First-principles data

near-interface O vacancy in a-Al2O3/β-Ga2O3(-201), 3.1 Å into the amorphous Al2O3 from interface 1 / HISS (remark: one site in one model; shallow levels aren't counted; a lower structure may be missing) / stable charge across the gap of β-Ga2O3: 2 e